First-principles data

amorphous InGaZnO4 of low density (5.24 g/cm³), Zn atom (bonded to 4 O at 1.93 to 2.01 Å), defect-free, quenched sample 8
functional: HSE06 on r2SCAN geometries
remark: such values missed their lab check; a learned potential made the glass
quadrupole coupling C_Q of ⁶⁷Zn: -21.8 MHz